First-principles data

crystal, symmetry, case, theory, remark, result, measured
orthorhombic NbPt, No. 51, +5.4% shear strain between [010] and [001], PBEsol+DMFT, -, largest lasting moment of a d shell in the paramagnet 0.169 μB; largest instantaneous moment of a d shell 1.742 μB; mass enhancement of the quasiparticles 1.123, -
TaPd6Sb, P4/mmm, -, optB88-vdW, -, density of states within about 0.2 eV of the Fermi level 0.530 states/eV per atom, -
hexagonal YScCTe, No. 187, -, PET-OMAD-S (machine-learned potential), -, elastic constant C44 75.86 GPa; Poisson's ratio (Hill average) 0.223; longitudinal speed of sound in a polycrystal 5.612 km/s; transverse speed of sound in a polycrystal 3.350 km/s; elastic Debye temperature 409.5 K, -
orthorhombic Ga3PSb2, No. 25, -, TM, doubtful: it includes the strain energy of another functional's geometry, energy of formation -0.13 eV per atom, -
orthorhombic Fe4Zn3GaAl4, No. 44, -, DFT-PBEsol, -, energy of mixing from FeGaAl and FeZnAl in the I4mm structure -0.300 meV/atom, -
Al3InPAsSb2, Amm2, -, PET-OMAD-S (machine-learned potential), -, lowest optical phonon at the zone centre (negative if imaginary) 46.07 cm⁻¹, -
Ga2Al2B3Sb7, I-4m2, -, DFT-r2SCAN, -, energy of formation 0.15 eV per atom, -
SnC2N2S2, P-1, -, r2SCAN+rVV10, without LO-TO splitting, top optical phonon 2147 cm⁻¹, -
orthorhombic CSe, No. 62, at 0.5 GPa, rVV10, -, calculated smallest direct gap 1.966 eV, -
monoclinic magnesium metasilicate (MgSiO3), No. 12, +2.4% biaxial strain in the (001) plane, DFT-r2SCAN, -, calculated band gap 5.12 eV, "unstrained MgSiO3 (enstatite, Pbca): band gap 8.8 eV (300 K, normal-incidence specular reflectance)"
TiSnS4, P3m1, -3% biaxial strain in the (0001) plane, r2SCAN+D3(BJ), -, calculated smallest direct gap 0.688 eV, -
RbZnAs, P63/mmc, on the lattice of KZnAs, DFT-HSE06, -, calculated smallest direct gap 1.263 eV, -
tetragonal MgTi2Ir3, No. 123, -, DFT-r2SCAN, -, "density of states within about 0.2 eV of the Fermi level 0.521 states/eV per atom; Drude plasma energy (mean over directions) 4.769 eV; Drude plasma energy (in the basal plane) 3.600 eV; Drude plasma energy (along c) 6.505 eV; resistivity times mean free path, ρλ (mean over directions) 12.35 10⁻¹⁶ Ω m²; resistivity times mean free path, ρλ (in the basal plane) 24.52 10⁻¹⁶ Ω m²", -
monoclinic Au2Al2SeS3, No. 6, -, r2SCAN+D3(BJ), -, energy of formation -0.79 eV per atom, -
triclinic Nb2MoO8, No. 1, +2.4% biaxial strain in the (001) plane, DFT-PBEsol, -, volume 14.4 Å³ per atom, -
monoclinic BeZnCdS2Se, No. 4, -, DFT-PBEsol, -, longitudinal speed of sound in a polycrystal 4.988 km/s; transverse speed of sound in a polycrystal 2.606 km/s; elastic Debye temperature 321.2 K, -
LaLu2F3At6, Cm, -, PET-MAD-S 1.6+D3(BJ) (machine-learned potential), -, lowest optical phonon at the zone centre (negative if imaginary) 48.50 cm⁻¹, -
tetragonal MgAu2SnTe4, No. 82, -, DFT (LDA), -, energy of formation -0.08 eV per atom, -
high-pressure orthorhombic iron tetraphosphide, -, -, LAK, -, calculated band gap 1.34 eV, "FeP4 (monoclinic, P21/c): band gap 0.32 eV (300 K, thermal gap, twice the resistivity activation energy, resistivity vs temperature)"
orthorhombic ordered Mo0.5W0.5, No. 38, -, SevenNet-0 (machine-learned potential), -, volume 16.1 Å³ per atom, -
orthorhombic Cd7S4Se3, No. 44, -, DFT-r2SCAN, -, energy of formation -0.79 eV per atom, -
cubic PtGeS, No. 198, -, PET-MAD-S 1.6 (machine-learned potential), -, bulk modulus 144 GPa, -
rhombohedral SbGaS3, No. 161, -, DFT (LDA), -, energy of formation -0.45 eV per atom, -
trigonal HfPt2S2Se4, No. 156, -, rVV10, -, energy of formation -0.74 eV per atom, -
tetragonal MoIr2Ga, No. 123, -, PBEsol+DMFT, -, largest lasting moment of a d shell in the paramagnet 0.103 μB; largest instantaneous moment of a d shell 1.760 μB; mass enhancement of the quasiparticles 1.071, -
hexagonal ordered Hf0.75Zr0.25, No. 187, -, DFT-PBEsol, -, bulk modulus 110 GPa, -
orthorhombic AgGeNO, No. 26, -, r2SCAN+D3(BJ)-ATM, -, mean electron mass 0.41 electron masses, -
Pt3CuAl2, P4/mmm, -, DFT-r2SCAN, -, "density of states within about 0.2 eV of the Fermi level 0.278 states/eV per atom; Drude plasma energy (mean over directions) 6.790 eV; Drude plasma energy (in the basal plane) 7.693 eV; Drude plasma energy (along c) 4.463 eV; resistivity times mean free path, ρλ (mean over directions) 10.55 10⁻¹⁶ Ω m²; resistivity times mean free path, ρλ (in the basal plane) 8.135 10⁻¹⁶ Ω m²", -
rhombohedral ordered AlAs0.5Sb0.5, No. 160, -, MACE-MPA-0 (machine-learned potential), -, shear modulus (Hill average) 27.75 GPa; Young's modulus (Hill average) 72.22 GPa; elastic constant C11 102.0 GPa; elastic constant C12 39.61 GPa; elastic constant C13 37.24 GPa; elastic constant C33 112.9 GPa, -
In3AlS6, Cm, +2.4% shear strain between [100] and [010], r2SCAN+D3(BJ), "doubtful: the cells may differ in a second way, such as a distortion that only some of them made, so their differences needn't come from the stated change", lowest optical phonon at the zone centre (negative if imaginary) 20.86 cm⁻¹, -
monoclinic Ba3Rh6Zn2Cd, No. 12, -, HISS, -, volume 24.0 Å³ per atom, -
triclinic TaWNb8, No. 2, -, DFT-PBEsol, -, longitudinal speed of sound in a polycrystal 4.863 km/s; transverse speed of sound in a polycrystal 1.985 km/s; elastic Debye temperature 258.6 K, -